With r²SCAN+D3(BJ)-ATM, we obtain for a neutral O monovacancy (site 2 of 4) in HfVSi₂O₇ (#5) (33-atom supercell) a M_tot per cell of 9 μB and a largest local spin magnetic moment μ_spin of 2.405 μB.
With PBEsol, we obtain for Ge substituting for As in Ga3AlP2As2 (P-4m2) (1 in 8) (remark: doubtful) a M_tot per cell of 0.092 μB and a largest local spin magnetic moment μ_spin of 0.017 μB.
With LDA, we obtain for Cd substituting for Ga (site 2 of 2) in Ga₃BP₄ (#115) (substitution level 1/12) (remark: doubtful) a M_tot per cell of 0.217 μB and a largest local spin magnetic moment μ_spin of 0.041 μB.
Calculations on S substituting for Br in RbZn₂BO₃Br₂ (#155) (substitution level 1/8) with r²SCAN+D4 yield a M_tot per cell of 1 μB and a largest local spin magnetic moment μ_spin of 0.572 μB.
Calculations on a neutral Pb monovacancy in a sheet of PbZnTe₂ (36-atom supercell) with PBEsol yield a M_tot per cell of 2 μB and a largest local spin magnetic moment μ_spin of 0.311 μB.
With rVV10, we obtain for Ir substituting for Fe in LiLa₂FeO₆ (#148) (substitution level 1/4) (remark: not the ground state) a M_tot per cell of 11 μB and a largest local spin magnetic moment μ_spin of 2.199 μB.
With vdW-DF, we obtain for a neutral F monovacancy (site 2 of 2) in InRhF₆ (#12) (32-atom supercell) a M_tot per cell of 1 μB and a largest local spin magnetic moment μ_spin of 0.835 μB.
Calculations on La substituting for Ba in BaPdNiO₄ (#74) (substitution level 1/4) with PBEsol+SOC (remark: doubtful: the moment doesn't fit the electron count, so bands are partly filled on this k-mesh) yield a M_tot per cell of 8.54 μB, a largest local spin magnetic moment μ_spin of 1.445 μB and a largest absolute orbital contribution to an atom's magnetic moment of 0.136 μB.
Calculations on a neutral P interstitial in RaIn2P2 (P63/mmc) (30-atom cell) with EV93 yield a M_tot per cell of 1 μB and a largest local spin magnetic moment μ_spin of 0.215 μB.
Calculations on Be substituting for Al in 3R-copper aluminum dioxide (substitution level 1/7) with OFR2 yield a M_tot per cell of 1 μB and a largest local spin magnetic moment μ_spin of 0.128 μB.
With HISS, we obtain for Fe substituting for In in L12 Pt₃In (substitution level 1/8) (remark: doubtful) a M_tot per cell of 11.09 μB.
With AM05, we obtain for I substituting for Se (site 2 of 4) in KAsSe₂ (#9) (substitution level 1/16) a M_tot per cell of 1 μB and a largest local spin magnetic moment μ_spin of 0.362 μB.
Calculations on Ge substituting for Si in Fe-langasite Ba₃Fe₃Si₂NbO₁₄ (substitution level 1/4) with r²SCAN+rVV10 (remark: not the ground state) yield a M_tot per cell of 30 μB and a largest local spin magnetic moment μ_spin of 3.864 μB.
With mBEEF, we obtain for a neutral P monovacancy (next to 3 Al and 1 In) in In₂AlPAs₂ (#156) (48-atom supercell) (remark: doubtful: the moment doesn't fit the electron count, so bands are partly filled on this k-mesh) a M_tot per cell of 0.778 μB and a largest local spin magnetic moment μ_spin of 0.044 μB.
With PBEsol+U, we obtain for neutral antisite Cl on the Cu sublattice in bandylite (H₄CuBO₄Cl) (44-atom supercell) (remark: doubtful) a M_tot per cell of 4 μB.
Calculations on P substituting for O (site 6 of 7) in Zn₂SeMoO₇ (#4) (substitution level 1/28) with PBEsol yield a M_tot per cell of 1 μB and a largest local spin magnetic moment μ_spin of 0.379 μB.
Calculations on Lu substituting for Hf in NaBiHf2O6 (C2/m) (1 in 6) with r2SCAN yield a M_tot per cell of 1 μB and a largest local spin magnetic moment μ_spin of 0.272 μB.
Calculations on Ca substituting for Ti (3-fold site) in 413 MAX phase Ti₄AlN₃ (Ca doping level: 3.12%) with r2SCAN (remark: doubtful: the moment doesn't fit the electron count, so bands are partly filled on this k-mesh) yield a M_tot per cell of 0.632 μB and a largest local spin magnetic moment μ_spin of 0.046 μB.
With HSE06+D3(BJ), we obtain for Sb substituting for Se (site 8 of 9) in VPt₄SSe₉ (#156) (substitution level 1/27) (remark: doubtful: the cells may differ in a second way, such as a distortion that only some of them made, so their differences needn't come from the stated change) a M_tot per cell of 3.921 μB and a largest local spin magnetic moment μ_spin of 1.772 μB.
Calculations on a neutral As monovacancy (8-fold site) in KBe₄As₃ (#123) (32-atom supercell) with r2SCAN (remark: doubtful) yield a M_tot per cell of 1 μB.
With AK13, we obtain for Ag substituting for Ti in n = 2 Ruddlesden–Popper Sr₃Ti₂O₇ (Ag doping level: 25%) (remark: doubtful: the moment doesn't fit the electron count, so bands are partly filled on this k-mesh) a M_tot per cell of 0.876 μB and a largest local spin magnetic moment μ_spin of 0.295 μB.
Calculations on a neutral As vacancy (site 1 of 2) in In3PAs2 (P63mc) (36-atom cell) with rMS-RPBEl (remark: doubtful) yield a M_tot per cell of 0.333 μB and a largest local spin magnetic moment μ_spin of 0.038 μB.
Calculations on a neutral Al vacancy (site 1 of 3) in InGa4Al3N8 (P3m1) (48-atom cell) with PBEsol+D3 (remark: doubtful: the moment doesn't fit the electron count, so bands are partly filled on this k-mesh) yield a M_tot per cell of 2.831 μB and a largest local spin magnetic moment μ_spin of 0.564 μB.
With PBEsol, we obtain for a neutral H interstitial in YSeF (yttrium selenide fluoride) (#62) (24-atom supercell) (remark: doubtful: the moment doesn't fit the electron count, so bands are partly filled on this k-mesh) a M_tot per cell of 0.556 μB and a largest local spin magnetic moment μ_spin of 0.159 μB.
Calculations on As substituting for S (site 5 of 8) in ordered Cd₀.₇₅Zn₀.₂₅S (#156) (substitution level 1/24) with r2SCAN yield a M_tot per cell of 1 μB and a largest local spin magnetic moment μ_spin of 0.339 μB.
With r2SCAN, we obtain for a neutral Sr vacancy in SrCo2Zn3 (P6/mmm) (36-atom cell) (remark: doubtful) a M_tot per cell of 0.015 μB.
With BEEF-vdW, we obtain for a neutral Rb monovacancy (10-fold site) in RbSO₂H (#12) (40-atom supercell) a M_tot per cell of 1 μB and a largest local spin magnetic moment μ_spin of 0.273 μB.
With DD-RSH-CAM, we obtain for Cl substituting for S in ZrSSe (#186) (substitution level 1/8) (remark: doubtful) a M_tot per cell of 0.500 μB and a largest local spin magnetic moment μ_spin of 0.073 μB.
Calculations on Nb substituting for Te (site 1 of 2) in YAgTe₂O₈ (#82) (substitution level 1/8) with DD-r²SCANH yield a M_tot per cell of 1 μB.
Calculations on Cd substituting for Pu in PuBr₃ (plutonium(III) bromide) (#63) (substitution level 1/6) with rVV10 yield a M_tot per cell of 24 μB and a largest local spin magnetic moment μ_spin of 4.721 μB.
With MS2, we obtain for Cu substituting for Pd in PbPdF4 (I4/mcm) (1 in 4) a M_tot per cell of 1 μB and a largest local spin magnetic moment μ_spin of 0.761 μB.
With r2SCAN, we obtain for Fe substituting for Ga in In5Ga3As8 (P3m1) (1 in 6) a M_tot per cell of 4.946 μB and a largest local spin magnetic moment μ_spin of 3.635 μB.